Calculated properties

At the HSE06 on r2SCAN geometries level, a Zn atom (bonded to 4 O; 3.01 Å from the defect) at two interstitial H from a split H2 (charge 0; as one H on metal and a hydroxyl; the metals nearest to either H are Zn at 1.7 Å, Zn at 1.8 Å, Zn at 2.2 Å, In at 2.6 Å and In at 2.8 Å) in amorphous In-Ga-Zn oxide (In:Ga:Zn = 2:1:3) (remark: such values missed their lab check; a learned potential made the glass; the sign means little, as η is near 1) shows an electric quadrupole interaction constant C_Q(⁶⁷Zn) of -18.6 MHz.